Computed values

compound & space group & case & method & result & measured \\
\hline
RbCdAs & P4/nmm & - & r²SCAN+rVV10 & density 5.24 g/cm^3; energy relative to competing phases -97 meV/atom; cohesive energy per atom 2.28 eV atom⁻¹ & - \\
Li20Al4H7F25 & R3 & - & r²SCAN & density 2.30 g/cm^3; energy relative to competing phases 23 meV/atom; cohesive energy per atom 4.23 eV atom⁻¹ & - \\
ScCoC & #131 & - & r²SCAN & density 4.93 g/cm^3; cohesive energy per atom 5.84 eV atom⁻¹; electronic density of states at the Fermi level N(E_F) 0.385 per eV per atom & - \\
Sb15IF48 & #8 & no spin & optB86b-vdW & density 4.67 g/cm^3 & - \\
Ni17V12O48 & #12 & - & r²SCAN+U & density 4.77 g/cm^3; energy relative to competing phases 26 meV/atom; electronic density of states at the Fermi level N(E_F) 0.10 per eV per atom & - \\
K3Cu3Nb2O2Te6 & #199 & - & r²SCAN & density 4.41 g/cm^3; energy relative to competing phases 65 meV/atom; cohesive energy per atom 3.92 eV atom⁻¹ & - \\
K2InCr2HfSe8 & #12 & - & r²SCAN & density 4.68 g/cm^3; energy relative to competing phases 33 meV/atom; cohesive energy per atom 3.79 eV atom⁻¹; electronic density of states at the Fermi level N(E_F) 0.44 per eV per atom & - \\
AlVO4 & #2 & - & r²SCAN & density 3.33 g/cm^3; energy relative to competing phases -34 meV/atom; cohesive energy per atom 6.13 eV atom⁻¹ & - \\
IrPt & C2/m & - & r²SCAN & density 21.82 g/cm^3; energy relative to competing phases 19 meV/atom; cohesive energy per atom 6.36 eV atom⁻¹; electronic density of states at the Fermi level N(E_F) 1.05 per eV per atom & - \\
ZrSn2Se4 & #55 & - & r²SCAN+rVV10 & density 5.36 g/cm^3; energy relative to competing phases 37 meV/atom; cohesive energy per atom 4.28 eV atom⁻¹ & - \\
CuVS3 & #31 & - & r²SCAN & density 3.23 g/cm^3; energy relative to competing phases 121 meV/atom; cohesive energy per atom 4.17 eV atom⁻¹ & - \\
Y5Te4Se4 & #10 & - & r²SCAN+rVV10 & density 5.13 g/cm^3; energy relative to competing phases 127 meV/atom; cohesive energy per atom 5.03 eV atom⁻¹; electronic density of states at the Fermi level N(E_F) 0.37 per eV per atom & - \\
TlNbTeO6 & Ima2 & - & r²SCAN & density 6.30 g/cm^3; energy relative to competing phases -58 meV/atom; cohesive energy per atom 4.90 eV atom⁻¹ & - \\
Hf10B5Se6 & P-3m1 & - & r²SCAN & density 10.24 g/cm^3; energy relative to competing phases 62 meV/atom; cohesive energy per atom 6.39 eV atom⁻¹; electronic density of states at the Fermi level N(E_F) 0.29 per eV per atom & - \\
Cu16Al15AsTe16S16 & P1 & no spin & B3LYP & density 4.38 g/cm^3 & - \\
LiCaAs & #186 & - & r²SCAN+rVV10 & density 3.35 g/cm^3; energy relative to competing phases 18 meV/atom; cohesive energy per atom 3.52 eV atom⁻¹ & - \\
1T-HfS2 & - & no spin & r²SCAN+rVV10 & density 6.02 g/cm^3; cohesive energy per atom 6.10 eV atom⁻¹ & HfS2 (P-3m1): density = 6.03 g/cm³ \\
BiAlB2O6 & #15 & - & r²SCAN & density 6.49 g/cm^3; energy relative to competing phases 106 meV/atom; cohesive energy per atom 5.88 eV atom⁻¹ & - \\
Cu18In9Ga8CmO36 & #164 & - & r²SCAN & density 6.52 g/cm^3; energy relative to competing phases 74 meV/atom; cohesive energy per atom 4.47 eV atom⁻¹ & - \\
SmZnAsO & R-3m & - & HSE06 & density 6.90 g/cm^3; energy relative to competing phases 29 meV/atom & - \\
NaTh2S3 & #12 & - & r²SCAN & density 6.96 g/cm^3; cohesive energy per atom 5.57 eV atom⁻¹; electronic density of states at the Fermi level N(E_F) 0.338 per eV per atom & - \\
SrZrSiO5 & C2/c & no spin & r²SCAN & density 4.41 g/cm^3; cohesive energy per atom 6.71 eV atom⁻¹ & - \\
SrZr4SbN2 & #63 & - & r²SCAN & density 6.21 g/cm^3; energy relative to competing phases 54 meV/atom; cohesive energy per atom 5.90 eV atom⁻¹; electronic density of states at the Fermi level N(E_F) 0.55 per eV per atom & - \\
FeAl & #74 & - & r²SCAN & density 5.39 g/cm^3; energy relative to competing phases 4 meV/atom; cohesive energy per atom 4.37 eV atom⁻¹; electronic density of states at the Fermi level N(E_F) 0.41 per eV per atom & FeAl (Pm-3m): density = 5.56 g/cm³ \\